## IrPt2Ga8 [C2/m]
r²SCAN results
nearest neighbours (Ir–Ga): 2.50 Å
nearest neighbours (Pt–Ga): 2.53 Å
nearest neighbours (Ga–Ga): 2.54 Å

## Na3TmI6 [C2]
r2SCAN+rVV10 results
nearest neighbours (Tm–I): 2.99 Å
nearest neighbours (Na–I): 3.14 Å